[r2SCAN+rVV10] slab model of the monoclinic ZrO2 (010) surface (P21/c, free-standing, 6 cation layers), with 1 × (O replaced by 2 F) on each face per 27 Å² cell (remark: not checked against measurements): cation interlayer relaxation Δd_1,2 vs. bulk (counted from the surface inward, top and bottom averaged) = 0.0 %, cation interlayer relaxation Δd_2,3 vs. bulk (counted from the surface inward, top and bottom averaged) = 0.4 %, cation interlayer relaxation Δd_3,4 vs. bulk (counted from the surface inward, top and bottom averaged) = -0.1 %
[r2SCAN+rVV10] freestanding (010)-oriented HfO2 thin film 6 cation layers thick, cut from the ferroelectric orthorhombic Pca2_1 phase, polar axis c, with 2 HCl taken up on each face per 26 Å² cell (remark: not checked against measurements): cation interlayer relaxation Δd_1,2 vs. bulk (counted from the surface inward, top and bottom averaged) = -1.7 %, cation interlayer relaxation Δd_2,3 vs. bulk (counted from the surface inward, top and bottom averaged) = 0.0 %, cation interlayer relaxation Δd_3,4 vs. bulk (counted from the surface inward, top and bottom averaged) = -0.4 %
[r2SCAN+rVV10] slab model of the monoclinic Hf0.5Zr0.5O2 (111) surface (P21/c, free-standing, 5 cation layers), Hf and Zr in alternate planes, with 4 HF taken up on each face per 49 Å² cell (remark: not checked against measurements; sensitive to the arrangement of H): Δd_1,2/d_bulk (cation layers counted from the higher-vacuum-level face) = 0.2 %, Δd_2,3/d_bulk (cation layers counted from the higher-vacuum-level face) = 0.3 %, Δd_3,4/d_bulk (cation layers counted from the higher-vacuum-level face) = 0.3 %, Δd_4,5/d_bulk (cation layers counted from the higher-vacuum-level face) = 0.3 %